First-principles data

When unstrained VPt3 (phase not stated) is measured, the ordered moment is 1 μB (for V, 1.7 K, atomically ordered).
Task: estimate the PBEsol result for VPt3 (Pm-3m) (+1% uniaxial strain along [111]).
Answer: density of states within about 0.2 eV of the Fermi level 1.077 states/eV per atom, spin polarisation near the Fermi level 74.05 %, largest spin moment on one atom 1.433 μB, energy relative to the unstrained cell 1.743 meV/atom and uniaxial stress, positive in tension 3.794 GPa

Q: What does optB86b-vdW+U give for rhombohedral ordered BaGa0.5Al0.5 (R3m)?
A: The density of states within about 0.2 eV of the Fermi level is 0.706 states/eV per atom.

Task: estimate the SCAN result for PdCuAsSe (P4/nmm).
Answer: density of states within about 0.2 eV of the Fermi level 0.308 states/eV per atom

Task: estimate the PBEsol result for monoclinic Ba2N2I (C2/c) (lattice parameters set to Ba2N2Br values).
Answer: density of states within about 0.2 eV of the Fermi level 0.428 states/eV per atom

Task: estimate the OFR2 result for TiRhAl2 (P4/mmm).
Answer: density of states within about 0.2 eV of the Fermi level 0.661 states/eV per atom and mean Fermi velocity 3.449 10⁵ m/s

Task: estimate the HSE06 result for tetragonal ScZr4TaSi4 (P4/m).
Answer: density of states within about 0.2 eV of the Fermi level 0.612 states/eV per atom

Task: estimate the r²SCAN+SOC result for cubic CaZrZnGa (F-43m).
Answer: density of states within about 0.2 eV of the Fermi level 0.746 states/eV per atom

Q: What does PBEsol give for A15 V3Au (Pm-3n) (-0.8% biaxial strain in the (110) plane)?
A: The density of states within about 0.2 eV of the Fermi level is 1.730 states/eV per atom, the energy relative to the unstrained cell is 1.521 meV/atom and the mean in-plane stress, positive in tension is -2.395 GPa.

Q: What does HSEsol give for omega-Nb (P6/mmm) (-1.5% uniaxial strain along [1-100])?
A: The density of states within about 0.2 eV of the Fermi level is 0.803 states/eV per atom, the mean Fermi velocity is 5.436 10⁵ m/s, the energy relative to the unstrained cell is 2.383 meV/atom and the uniaxial stress, positive in tension is -3.078 GPa.

Task: estimate the LDA result for cubic CaCd2In (Fm-3m).
Answer: density of states within about 0.2 eV of the Fermi level 0.381 states/eV per atom

Q: What does r2SCAN give for cubic SrMg5 (F-43m)?
A: The density of states within about 0.2 eV of the Fermi level is 0.497 states/eV per atom, the Drude plasma energy (mean over directions) is 4.994 eV and the resistivity times mean free path, ρλ (mean over directions) is 15.50 10⁻¹⁶ Ω m².

Task: estimate the r²SCAN+SOC result for ZrRuZn2 (P4/mmm) (on the lattice of ZrRuAu2).
Answer: density of states within about 0.2 eV of the Fermi level 0.655 states/eV per atom

Task: estimate the r2SCAN result for Y2NiZnC (P4/mmm).
Answer: density of states within about 0.2 eV of the Fermi level 0.775 states/eV per atom, Drude plasma energy (mean over directions) 3.998 eV, Drude plasma energy (in the basal plane) 3.800 eV, Drude plasma energy (along c) 4.369 eV, resistivity times mean free path, ρλ (mean over directions) 13.13 10⁻¹⁶ Ω m² and resistivity times mean free path, ρλ (in the basal plane) 15.04 10⁻¹⁶ Ω m²

Task: estimate the r²SCAN+SOC result for BaSrCa2Li (P4/mmm).
Answer: density of states within about 0.2 eV of the Fermi level 1.291 states/eV per atom

Task: estimate the LDA result for TaNbMo2C2 (P3m1).
Answer: density of states within about 0.2 eV of the Fermi level 0.366 states/eV per atom

Task: estimate the AM05 result for tetragonal Li4Co (I4/m).
Answer: density of states within about 0.2 eV of the Fermi level 0.678 states/eV per atom, spin polarisation near the Fermi level -45.63 % and largest spin moment on one atom 1.493 μB

Task: estimate the r²SCAN-L result for Ti4IrPt (P4/mmm).
Answer: density of states within about 0.2 eV of the Fermi level 0.527 states/eV per atom

Q: What does TASK give for Cu3Au-type NbIr3 (biaxial ε∥ = +0.75%, (001) plane)?
A: The density of states within about 0.2 eV of the Fermi level is 0.332 states/eV per atom and the mean Fermi velocity is 6.934 10⁵ m/s.

Q: What does r2SCAN give for orthorhombic cobalt monosilicide (CoSi) (Pnma)?
A: The density of states within about 0.2 eV of the Fermi level is 0.480 states/eV per atom.

Q: What does LDA give for orthorhombic Hf2Ti2CN3 (Pmmm) (lattice parameters set to Hf2Zr2CN3 values)?
A: The density of states within about 0.2 eV of the Fermi level is 0.386 states/eV per atom.

Q: What does LDA give for Zr3TaSi4 (Pm)?
A: The density of states within about 0.2 eV of the Fermi level is 0.390 states/eV per atom.

Q: What does BEEF-vdW give for tetragonal La3AgN3 (P4/mmm)?
A: The density of states within about 0.2 eV of the Fermi level is 0.373 states/eV per atom.

Q: What does PBEsol give for cubic ordered Mg0.75Cd0.25 (Pm-3m)?
A: The density of states within about 0.2 eV of the Fermi level is 0.411 states/eV per atom, the Drude plasma energy (mean over directions) is 8.221 eV and the resistivity times mean free path, ρλ (mean over directions) is 8.746 10⁻¹⁶ Ω m².

Q: What does PBEsol give for cubic SrCd3O4 (Pm-3m)?
A: The density of states within about 0.2 eV of the Fermi level is 0.153 states/eV per atom.

Task: estimate the LDA result for rhombohedral ZrSn2Se6 (R-3).
Answer: density of states within about 0.2 eV of the Fermi level 0.203 states/eV per atom

Q: What does r²SCAN+SOC give for LaPt2Sn (R-3m)?
A: The density of states within about 0.2 eV of the Fermi level is 0.458 states/eV per atom.

Task: estimate the LDA result for rhombohedral In2GeO (R-3m) (remark: doubtful).
Answer: density of states within about 0.2 eV of the Fermi level 0.304 states/eV per atom

Q: What does AM05 give for rhombohedral Zn3Ga5 (R-3m)?
A: The density of states within about 0.2 eV of the Fermi level is 0.343 states/eV per atom.

Task: estimate the HSE12s result for cubic TiNiCuAl (F-43m) (biaxial ε∥ = +1%, (001) plane).
Answer: density of states within about 0.2 eV of the Fermi level 0.349 states/eV per atom, mean Fermi velocity 4.462 10⁵ m/s, energy relative to the unstrained cell 1.272 meV/atom and mean in-plane stress, positive in tension 1.683 GPa

Task: estimate the PBEsol result for orthorhombic WAlO4 (Cmmm) (biaxial ε∥ = +1%, (001) plane).
Answer: density of states within about 0.2 eV of the Fermi level 0.222 states/eV per atom, energy relative to the unstrained cell 3.132 meV/atom and mean in-plane stress, positive in tension 4.979 GPa

Q: What does r2SCAN give for cubic LiZrCu4 (F-43m) (shear strain of +3% between the [110] and [001] directions)?
A: The density of states within about 0.2 eV of the Fermi level is 0.552 states/eV per atom, the energy relative to the unstrained cell is 2.616 meV/atom and the shear stress is 1.978 GPa.

Q: What does r²SCAN+rVV10 give for trigonal PtSnTe3S (P3m1) (+0.5% uniaxial deformation along [11-20])?
A: The density of states within about 0.2 eV of the Fermi level is 0.349 states/eV per atom, the energy relative to the unstrained cell is 0.102 meV/atom and the uniaxial stress, positive in tension is 0.302 GPa.